First-principles data

When a surface C atom (bonded to 3 H, and to N of the adsorbate; 0.8 Å above the adsorbate-free surface's top heavy atom) beside reacted NH3 (split into CH5N (with CH3 from the slab, with no bond to the surface) and H (on O)) on (101) face of alpha-cristobalite (SiO2) bearing 4.9 OCH3 groups per square nanometer (coverage 0.61 per nm²) is calculated with r2SCAN ΔSCF on r2SCAN+rVV10 geometries (remark: its lab check passed, but had no case like this; other products may be lower), the C 1s binding energy (referenced to the vacuum level of the adsorbate-free surface, calibrated to one measured line) is 290.82 eV.
When a Ga atom (bonded to 5 O; 3.24 Å from the defect) at an O vacancy with one H 3.9 Å away (charge +1; as H on metal; the missing O was bonded to 3 Ga; the metals nearest to the vacant site are Ga at 1.8 Å, Ga at 2.1 Å, Ga at 2.4 Å, Ga at 2.9 Å and Ga at 3.2 Å) in amorphous Ga-Zn oxide (Ga:Zn = 5:1) is calculated with r2SCAN (remark: such values missed their lab check; a learned potential made the glass), the C_Q(⁷¹Ga) is -14.6 MHz and the electric field gradient asymmetry parameter is 0.40.
When the reaction IrF6* → IrF5* + F* on Si-terminated IrSi(011) (axes b < a < c) precovered with 19.1 Ir per nm² (1.57 nm² cell) is calculated with harmonic transition-state theory on RPBE//rev-vdW-DF2 (remark: the surface itself rearranges; may be too fast, as any rise to the separated fragments isn't counted), the log10 kf(200 °C) in s⁻¹ is 13.0, the log10 kf(300 °C) in s⁻¹ is 13.1, the log10 kf(400 °C) in s⁻¹ is 13.1 and the log10 of the reactive sticking coefficient at 300 °C is 0.0.
When La on Zr's site next to interstitial H in HfZrO4 [Pc] (polar orthorhombic phase, Hf and Zr in alternate (001) planes, charge +1, spin 1/2, about C1 symmetry, nucleus: Hf with 7 O at 2.01 to 2.28 Å, 4.01 Å from the atom with the most spin) is calculated with r2SCAN on HSE06 geometries (remark: a lower, rearranged state exists; the isotropic part lacks core polarization), the A_iso(¹⁷⁷Hf) is 13.6 MHz and the ¹⁷⁷Hf dipolar HFC A_dip (A∥ = A_iso + 2A_dip) is 5.01 MHz.
We ran DD-RSH-CAM on the Co interstitial in B-Nb2O5 (remark: a lower state may be missing; less sure for a partly filled d or f shell; this method missed its lab check) and found that its trap level Et − Ev (+3/+2) is 2.03 eV, its trap depth Ec − Et (+3/+2) is 2.79 eV, its trap level Et − Ev (+2/+1) is 4.35 eV and its trap depth Ec − Et (+2/+1) is 0.47 eV.
When RuCl4 adsorbed on Ru(0001) with a precoverage of 7.9 CO nm⁻² (1.02 nm² cell) is calculated with optB88-vdW//rev-vdW-DF2 (remark: the same calculation in rev-vdW-DF2 missed its lab check on clean surfaces; it may split as it lands), the ΔE_ads relative to the clean surface (positive = weaker adsorption) is 2.19 eV.
When the TiAl3 (001) surface [I4/mmm] (D022 structure, 17.1 Å slab, relaxed in the 1×1 cell, cut between atomic planes 2.14 Å apart, with Al outermost on one side and Ti and Al on the other, on the side cut with Al outermost, for the Ti atom 1.98 Å below the outermost atom) is calculated with r2SCAN (remark: r2SCAN probably overstates the clean faces' magnetism), the out-of-plane displacement Δz from the bulk site (positive outward) is 0.01 Å, the in-plane shift Δr∥ from the bulk lattice site is 0.00 Å, the net Bader charge is 0.82 e, the shortest Ti-Al interatomic distance is 2.704 Å and the atomic magnetic moment is 0.01 μB.
We ran ωB97M-V//ωB97X-D3(BJ) on the reactant adduct in the vapor-phase ligand-exchange step WH3Cl3 + BH3 → WH4Cl2 + BH2Cl (singlet) (remark: not checked against measurements) and found that its enthalpy change from the free reactants at 298 K is -68.5 kJ/mol.
When H2O2* → OOH* + H* on Mo(110) precovered with 4.5 N(CH3)2/nm² (1.12 nm² cell) is calculated with RPBE//rev-vdW-DF2 (remark: the path may rise further; only an estimate, as no saddle converged; further bonds break past the saddle; the top lies below the separated reactants or products), the activation barrier for the back reaction starting from separately adsorbed products is -0.02 eV and the apparent activation energy relative to the gas-phase reactant is 0.50 eV.
We ran LC-ωPBE-D3(BJ)/SMD//B3LYP-D4 on the aqueous cleavage of the Si-O bond of Si(CH3)2-O in the ring Si(CH3)2O(SiH2O) (a cluster model of a low-k organosilicate) by HF with H3O⁺ (3 further explicit waters, etchant at 1 mol/L, its parts already together, an alternative to the lowest path found, direct path with no adduct) (remark: this method missed its lab check) and found that its free energy of activation ΔG_act (25 °C, max. rise from reactants or any prior minimum) is 42.9 kJ/mol.
When Ca solute in WSi2 [I4/mmm] (rich limits set by the pure elements or spontaneous vacancies, ignoring other compounds) is calculated with PBEsol on r2SCAN geometries (remark: the same calculation in r2SCAN missed its lab check; may not be converged with the cell's size; this route is in doubt), the equilibrium Ea for Si-vacancy-assisted diffusion from the ground-state site, W-rich is 2.13 eV and the activation energy for Si-vacancy-mediated diffusion at equilibrium under Si-rich conditions, referenced to the most stable site is 4.36 eV.
When the complex formed by a P atom occupying a Si lattice site and a Ti atom occupying a Si lattice site in beta-Si3N4 (charge -2, spin 1/2, about C1 symmetry, nucleus: Ti with 4 N at 1.93 to 1.99 Å, part of the defect and with the most spin) is calculated with r2SCAN on HSE06 geometries (remark: transition-metal guests' couplings missed their lab check; much of the isotropic part may be the PAW potential's error; the orbital term is left out, and may be large; in a test radical the isotropic part was over 25% off the all-electron value), the isotropic part of the ⁴⁷Ti hyperfine tensor is 14.2 MHz.
We ran HSE06 on the complex formed by a C atom occupying a B lattice site and an O atom occupying a N lattice site in BN [F-43m] (in its lowest form at each charge) (remark: not checked against measurements) and found that its defect level E(+1/0) − Ev, hydrostatic strain with ΔV/V₀ = -1.5% is 4.185 eV, its defect level E(+1/0) − Ev, hydrostatic strain with ΔV/V₀ = +1.5% is 4.163 eV, its ε(+1/0) − E_VBM at -2% (001) biaxial strain, lowest-energy orientation is 4.080 eV, its ε(+1/0) − E_VBM at +2% (001) biaxial strain, lowest-energy orientation is 3.958 eV, its (+1/0) charge transition level above the VBM at -1% strain under uniaxial stress along [110], most favorable defect orientation is 4.112 eV and its (+1/0) charge transition level above the VBM at +1% strain under uniaxial stress along [110], most favorable defect orientation is 4.102 eV.
When the band of the Ge-H stretch of GeH bonded to three Si (2 modes per cell) at the reacting site before the step H* + H* → H2(g) (at two neighbouring top atoms (Ge-H and Ge-H)) on hydrogen-terminated Si(111) surface (1.2 nm² cell) is calculated with r2SCAN+rVV10, the intensity-weighted band center in the harmonic approximation is 2059 cm-1, the anharmonicity-corrected wavenumber (Morse model) is 1978 cm-1 and the harmonic wavenumber with deuterium substituted for hydrogen is 1466 cm-1.
We ran r2SCAN on an O atom (neighbours Ga at 1.83 Å (which has 3 O), Zn at 1.96 Å (4 O), In at 2.12 Å (5 O); 3.17 Å from the defect) at an O vacancy holding one H (charge 0; as H on metal; the missing O was bonded to 2 Ga and 1 Zn; nearest metals Ga at 1.7 Å, Zn at 1.9 Å, Ga at 2.3 Å, Zn at 3.0 Å and In at 3.4 Å) in amorphous 2:1:2 indium-gallium-zinc oxide (remark: not checked against measurements; a learned potential made the glass; it may ionize in a larger cell; this form is never the stable one in HSE06) and found that its one-third of the trace of the ¹⁷O hyperfine tensor is -64.5 MHz, its oxygen-17 principal hyperfine parameter A of smallest magnitude is -55.2 MHz, its principal ¹⁷O HFCC (middle in magnitude) is -56.1 MHz and its largest-magnitude principal value of the ¹⁷O hyperfine tensor is -82.2 MHz.
When polar orthorhombic (Pca21) HfO2 with Al on 12.5% of the cation sites and compensating vacancies on 3.12% of the O sites ((001) film at 0% biaxial strain, one quasi-random Hf28Al4O62 cell, lowest unconstrained path found for polarization reversal in 32 formula units) is calculated with r2SCAN+rVV10 (remark: a more distorted form of the stress-free polar phase is lower), the transition-state cell volume normalized per cation site is 32.98 Å^3 and the theoretical energy band gap (at the transition state) is 4.61 eV.